Simulation summary

Within CHGNet 0.3.0 (machine-learned potential), the (110) surface of Mg3ZnO4 (P4/mmm) (4.2 Å film) is found to have an E_surf of 0.73 J m⁻².